First-principles data

With PBE+D3(BJ), we obtain for tellurium tetrafluoride (TeF4) (space group P212121) (shear strain of +3% between the [001] and [010] directions) a mean electron mass of 1.26 electron masses.